Simulation summary

| compound | symmetry | case | theory | remark | onset temperature of the fully disordered phase (ML-potential cluster expansion) [K] |
|---|---|---|---|---|---|
| Rh2AuSn4 | R-3m | pair: Au Rh | PET-MAD, in a cluster expansion on structures that the potential relaxed and DFT didn't | or higher | 4000 |